Calculated properties

compound & symmetry & functional & remark & result \\
\hline
Y$_5$NiGa$_2$ & No. 55 & r2SCAN & - & colour CIELAB (L*) 76; colour CIELAB (a*) 3; colour CIELAB (b*) 4; colour CIELAB (C*) 5 \\
YIn$_3$Te$_4$ & No. 166 & r2SCAN+rVV10 & - & states at the Fermi level per eV per atom of its element (Y 4d) 0.094; states at the Fermi level per eV per atom of its element (In 5s) 0.19; states at the Fermi level per eV per atom of its element (In 5p) 0.11; states at the Fermi level per eV per atom of its element (Te 5s) 0.007; states at the Fermi level per eV per atom of its element (Te 5p) 0.14 \\
Sc$_4$FeRu$_3$ & No. 139 & r2SCAN + SOC & - & magnetic anisotropy constant 0.17 MJ/m³; magnetic anisotropy energy 0.14 meV per magnetic atom \\
La$_2$Ir & No. 136 & r2SCAN & - & density 7.70 g/cm³ \\
Ca2MgPd2 & C2/c & r2SCAN & - & quadrupole coupling size (Mg) 9.21 MHz; highest NQR line (Mg) 2.72 MHz; field gradient Vzz (Pd) -11.1 ×10²¹ V/m²; field gradient's asymmetry (Pd) 0.16; quadrupole coupling size (Pd) 176 MHz; highest NQR line (Pd) 52.7 MHz \\
Y$_3$Mg$_3$PdGe$_2$ & No. 189 & r2SCAN & metallic, and in good metals electrons carry most of the heat & electronic thermal conductivity by Wiedemann Franz at 300 K 17 W/(m K); bulk over shear modulus 1.44; longitudinal sound speed 5.40 km/s; transverse sound speed 3.24 km/s; mean sound speed 3.59 km/s; Debye temperature 383 K; minimum lattice thermal conductivity 0.85 W/(m K) \\
TiNb$_3$C$_2$As$_2$ & No. 156 & r2SCAN & - & resistivity times mean free path along worst axis 19.9 ×10⁻¹⁶ Ω m² \\
Ag(O$_2$)$_2$F & No. 12 & r2SCAN+rVV10 shifted to the HSE06 gap & - & calculated onset above band gap 0.00 eV; onset of direct absorption at 10 per μm 2.64 eV; direct absorption at 589 nm 0.00 per μm; efficiency of an ideal solar cell 0.5 μm thick by direct absorption 12.8 % \\